We ran r²SCAN on Rh4NiAgZn6 in I4/mmm and found that its density of states within about 0.4 eV of the Fermi level is 0.394 states/eV per atom. We ran rev-vdW-DF2 on SnHfSe₂Te₂ in P3m1, #156 (at 3 GPa) and found that its density of states within about 0.4 eV of the Fermi level is 0.373 states/eV per atom. When Sn₂TiIn₃O₆ in C2/m, #12 is calculated with r²SCAN, the density of states within about 0.4 eV of the Fermi level is 0.160 states/eV per atom. We ran vdW-DF-cx on Nb₁₅Ti in Pm3̄m, #221 and found that its density of states within about 0.4 eV of the Fermi level is 1.479 states/eV per atom. We ran rev-vdW-DF2 on Mo₃HfSe₂Te₆ in P3m1, #156 and found that its density of states within about 0.4 eV of the Fermi level is 0.286 states/eV per atom. When Mo₁₃Cu₃ in Amm2, #38 (+0.75% shear strain between [100] and [001]) is calculated with r²SCAN, the density of states within about 0.4 eV of the Fermi level is 0.769 states/eV per atom, the energy relative to the unstrained cell is 0.270 meV/atom and the shear stress is 0.770 GPa. We ran BEEF-vdW on V3Cr4 in R-3 (at 5 GPa) and found that its density of states within about 0.4 eV of the Fermi level is 0.903 states/eV per atom. We ran MS-B86bl on GaB₅P₆ in P3m1, #156 and found that its density of states within about 0.4 eV of the Fermi level is 0.076 states/eV per atom. We ran rev-vdW-DF2 on Sn₂TiTe₆ in R3̄, #148 (R-3 order with 67% unlike pairs) and found that its density of states within about 0.4 eV of the Fermi level is 0.724 states/eV per atom. We ran vdW-DF-cx on ZrHf₃Se₃Te₅ in P3m1, #156 and found that its density of states within about 0.4 eV of the Fermi level is 0.244 states/eV per atom. We ran r²SCAN on L12 Tl₃U and found that its density of states within about 0.4 eV of the Fermi level is 0.623 states/eV per atom and its largest spin moment on one atom is 2.707 μB. In experiments on it, the ordered moment is 1.6 μB (AuCu3 type, for U, neutron diffraction or Mössbauer). We ran r²SCAN on pentaniobium trisilicide in I4/mcm, #140 (-2.4% biaxial strain in the (110) plane) and found that its density of states within about 0.4 eV of the Fermi level is 0.388 states/eV per atom, its energy relative to the unstrained cell is 25.02 meV/atom and its mean in-plane stress, positive in tension is -10.79 GPa. When NbCo2 in P63/mmc (-1% uniaxial strain along [0001]) is calculated with r²SCAN, the density of states within about 0.4 eV of the Fermi level is 1.314 states/eV per atom, the spin polarisation near the Fermi level is -12.03 % and the largest spin moment on one atom is 1.523 μB. We ran HSE on Ba6NiAu in P-31c (+2.25% shear strain between [1-100] and [0001]) and found that its density of states within about 0.4 eV of the Fermi level is 0.763 states/eV per atom, its energy relative to the unstrained cell is 0.593 meV/atom and its shear stress is 0.164 GPa. We ran r²SCAN on In₄Pd₄Co₄Zr₃Hf in P4̄3m, #215 and found that its density of states within about 0.4 eV of the Fermi level is 0.334 states/eV per atom, its spin polarisation near the Fermi level is 31.49 % and its largest spin moment on one atom is 1.732 μB. When Co₃NiSi₈ in Cmmm, #65 (-1.6% biaxial strain in the (001) plane) is calculated with GGA-PBEsol, the density of states within about 0.4 eV of the Fermi level is 0.274 states/eV per atom, the energy relative to the unstrained cell is 6.757 meV/atom and the mean in-plane stress, positive in tension is -5.469 GPa.